Simulation summary

With rVV10, we obtain for Ge₂Mg₃ZnO₆ (P4mm, tetragonal) a cell volume per atom of 14.8 Å3/atom.
Calculations on Cu₂Mg₂Sr₃As₄ (P3̄m1, trigonal) with BEEF-vdW yield a cell volume per atom of 24.3 Å3/atom.
With r²SCAN+rVV10, we obtain for CdPb₃S₄ (Amm2, orthorhombic) a cell volume per atom of 24.8 Å3/atom.
Calculations on AuCs₂H₅ (I4mm, tetragonal) (-3% biaxial strain in the (001) plane) with optB88-vdW yield a computed lowest direct bandgap of 1.235 eV.
With PBEsol, we obtain for CsTaN2O8 (C2/m) a computed bandgap energy of 1.80 eV.
Calculations on SnPb₄S₂Se₃ (R3̄m, rhombohedral) (-1% biaxial strain in the (0001) plane) with r2SCAN yield a ΔE vs. the undeformed cell of 1.461 meV atom⁻¹ and a ⟨σ∥⟩ (tension positive) of -0.809 GPa.
Calculations on BaSiF₆ (R3̄, rhombohedral) with LDA yield a conduction-band effective mass of 0.57 m_0.
With PBEsol, we obtain for Co₈Nb₃Sc (R3m, rhombohedral) (on the lattice of ScZr3Co8) a net magnetic moment μ of 0.23 μ_B/atom.
Calculations on Zn₈Pt (I4/mmm, tetragonal) (-1% biaxial strain in the (001) plane) with PBEsol yield a cell volume per atom of 13.8 Å3/atom.
With TPSSh, we obtain for CdMnPbF₆ (P312, trigonal) a largest on-site spin moment of 4.625 μ_B.
With PBEsol, we obtain for Al₄NiMn₃ (Pmmm, orthorhombic) a net magnetic moment μ of 0.58 μ_B/atom.
Calculations on MnHg₂PN₄ (Fmm2, orthorhombic) with PBEsol yield an E_f of 0.19 eV per atom.